Simulation summary

We ran PBE0-D3(BJ) on r2SCAN+rVV10 geometries on the reaction Si-H + HF → Si-F + H2 of one molecule with one Si-H bond in hydrogenated amorphous silicon carbonitride (SiCN:H) with 21% H (modelled as Si46N32C26H28) (at one 1.49 Å bond picked for a low transition state, with the attacked Si bonded to 1 H, 1 N and 2 C, and the leaving H to 1 Si) (remark: the same calculation in r2SCAN+rVV10 missed its lab check on reaction energies; the glass is a bond-switching model; other bonds change too; this glass's gap and easiest reactions may be those of defects) and found that its energy of reaction (referenced to the free gas and pristine glass, with the byproduct desorbed to the gas phase, negative when favorable) is -1.45 eV.
We ran rev-vdW-DF2//r2SCAN+rVV10 on an inhibitor layer of octylphosphonic acid (bound by OctPO3H2 + NH2* → PC8H18O3* + NH3) on amorphous Si3N4 with surface densities of 4.3 NH2 and 4.3 NH per nm² (in-plane cell area 1.16 nm²) (remark: r2SCAN+rVV10 missed its lab check on layers' densities and losses; one patch of a glass that a learned potential made; the slab has a lower form) and found that its maximum coverage before sites run out or added molecules gain over 1.0 eV less than the first is 4.3 molecules per nm².
We ran r2SCAN+rVV10 on MoO2Cl2 adsorbed on a full inhibitor layer of aniline (bound by aniline → C6H6N* + ½ H2; 2.0 per nm²), less one molecule per cell, on bare tungsten(110) (in-plane cell area 1.48 nm²) (remark: not checked against measurements) and found that its molecular adsorption energy (negative if bound) is -4.99 eV.
We ran rev-vdW-DF2 on the reaction CHC* → C2* + H* on Mo(111) (remark: this method missed its lab check) and found that its intrinsic activation energy of the surface step, from the adsorbed reactant is 0.45 eV.
We ran hybrid DFT (HSE06) on the Se–Se complex (Se_Si–Se_Si) in c-Si (net magnetization 0 μB (q = +2), 1 μB (q = +1)) (remark: such barriers missed their lab check, and real ones can be far lower) and found that its electron capture barrier from Marcus theory (initial charge state +2) is 1.39 eV.
We ran DFT (r2SCAN) on substitutional Te on the As sublattice at an anti-phase boundary on (110) in InAs (F-43m) (after a lateral shift from the ideal structure, charge state +1) (remark: not checked against measurements) and found that its ΔE_seg (site adjacent to the fault plane, nearest position, negative = segregation favored) is 0.245 eV and its E_seg at the most stable site near the fault, negative for binding is 0.000 eV.
When w-AlN:Sc with Sc at 27.1% of cation sites (biaxially strained (+1%) (0001) film, single Al35Sc13N48 SQS, coherent polarization reversal through the layered hexagonal phase) is calculated with r2SCAN+rVV10 (remark: not checked against measurements), the polarisation switching barrier is 206.5 meV per formula unit and the energy offset of the reversed-polarization state from the starting state, without dopant migration is 2.9 meV per formula unit.
We ran LC-ωPBE-D3(BJ)/SMD//B3LYP-D4 on the aqueous reaction H2O + H16OSi10 (SMILES O[Si]12[SiH2][SiH]3[SiH2][SiH]([SiH2][SiH]([SiH2]3)[SiH2]1)[SiH2]2) → H18O2Si10 (SMILES O[Si]1(O)[SiH2][SiH]2[SiH2][SiH]([SiH3])[SiH2][SiH]([SiH2]2)[SiH2]1) (undissociated solutes at 1 mol L⁻¹ in pure water, no explicit solvent molecules) (remark: checked against only a few measurements) and found that its reaction free energy at 25 °C is -41.7 kJ mol⁻¹.
We ran harmonic transition-state theory on rev-vdW-DF2 on the reaction cyclo[C(CH2CH3)CH2CH2CHCH]* → EtCpH* + H* on Ni/Si-terminated NiSi(010) (axes b < a < c) (EtCpH: 1-ethylcyclopentadiene) (remark: this method missed its lab check on barriers) and found that its log10 k_f(200 °C) in s⁻¹ is 9.5, its log10 k_f(300 °C) in s⁻¹ is 10.1, its log10 k_f(400 °C) in s⁻¹ is 10.6 and its log₁₀(k_−1/s⁻¹), reverse step, per site with θ = 1 for each reacting adsorbate, T = 300 °C is 4.4.
We ran CCSD(T)//ωB97X-D3(BJ) on the gas-phase DEA reaction WFCl2 + e⁻ → WCl2⁻ + F (remark: not checked against measurements; a ground state's spin is unsure) and found that its thermochemical onset at 0 K is 3.62 eV.
We ran ωB97M-V/SMD//B3LYP-D4 on the second intermediate in the aqueous cleavage of the Si-O bond of Si(OH)2F-OSiH3 (a cluster model of SiO2) by acid hydrolysis with H3O⁺ (6 further explicit waters, etchant at 1 mol/L, associative path; at this point: adduct) and found that its Wiberg index of the scissile Si–O bond to the leaving group is 0.51, its IAO net charge q(Si) of the central atom is 1.91 e and its partial charge on the leaving oxygen from intrinsic atomic orbital analysis is -1.00 e.
We ran HSE06-D3//r2SCAN+rVV10 on atomic N adsorbed on hydroxylated wurtzite ZnO(10-10), with 3.0 terminal OH, 3.0 bridging OH and 3.0 H2O per nm² (coverage 0.75 per nm²) (remark: not checked against measurements; at best metastable, as a reacted form is lower in r2SCAN+rVV10; a bond of the surface opens) and found that its E_ads (negative for stable adsorption) is -0.97 eV and its adsorption energy using one-half the total energy of free N2 as the zero is 3.94 eV.
When the gas-phase reaction HfEt4 → HfHEt3 + C2H4 is calculated with ωB97M-V//PBE0-D3(BJ) (remark: not checked against measurements), the enthalpy of reaction at 298 K is 123.4 kJ mol⁻¹, the Gibbs energy change on reaction at 298 K and 1 bar is 83 kJ mol⁻¹, the Gibbs energy change on reaction at 500 K and 1 bar is 52 kJ mol⁻¹ and the Gibbs energy change on reaction at 700 K and 1 bar is 23 kJ mol⁻¹.
We ran hybrid DFT (HSE06) on vanadium (V, which isn't a vacancy) on Hf's site in monoclinic HfO2 (P21/c) (net spin 1 μB at charge 0 and 2 μB at charge -1) and found that its mass-weighted structural difference ΔQ = (Σ m_i ΔR_i²)^½ between charge states 0 and -1 is 2.05 amu^½ Å and its maximum displacement of any atom between the q = 0 and q = -1 geometries is 0.14 angstrom.
When the reaction of the HF2⁻ anion with Ge(OH)2F–OGe(OH)3 (model compound for GeO2) that cleaves the Ge–O linkage in water (plus 3 explicit H2O, etchant conc. 1 M, proceeding associatively) is calculated with PBE0-D3(BJ)/SMD//B3LYP-D4 (remark: this method missed its lab check; the change with temperature is unreliable), the base-10 logarithm of the per-bond Eyring rate in s⁻¹ at 80 °C and an etchant concentration of 1 mol L⁻¹ is 7.0.
When the gas-phase oxidative addition IrCp + H2 → IrH2Cp is calculated with CCSD(T)//ωB97X-D3(BJ) (remark: the same calculation in ωB97M-V missed its lab check on activation energies; a lower saddle may exist; strong spin-orbit coupling is left out; its basis overbinds saddles with such heavy atoms, so the barrier is probably too low), the ΔH‡(298 K) relative to separated reactants on the triplet surface is 0.5 kJ mol⁻¹.